Computed values

Zr2GaC (R-3m, rhombohedral) / DFT (r2SCAN) / shear modulus μ: 85.7 GPa / elastic modulus: 212 GPa / lateral contraction ratio ν: 0.24 / density: 6.51 g cm⁻³ / bulk modulus: 133 GPa / universal elastic anisotropy (AU): 0.87